Simulation summary

1. BaCuInZn [R3m]: DFT-r2SCAN (remark: without LO-TO splitting) top zone-centre optical mode 181 cm-1
2. CsF6GaSn [P1]: DFT-r2SCAN (remark: doubtful) hole eff. mass (directional harmonic avg.) 2.429 m_e
3. monoclinic calcium acetylide-III: DFT-HSE06 computed electronic band gap 3.6 eV
4. ordered In0.4Al0.6P0.8Sb0.2 [Cm]: DFT-PBEsol (remark: doubtful) hole eff. mass (directional harmonic avg.) 0.241 m_e
5. GeInLa2 [Amm2]: DFT-r2SCAN formation energy -0.8 eV/atom
6. Ag4Hf3Sc [I4mm]: r²SCAN+SOC formation energy -0.1 eV/atom
7. BiLaO2Se [P21/m]: DFT-PBEsol low-frequency dielectric constant 29
8. AuCa2Pt [P4/mmm]: PET-OMat-S (machine-learned potential) (remark: without LO-TO splitting) top zone-centre optical mode 233 cm-1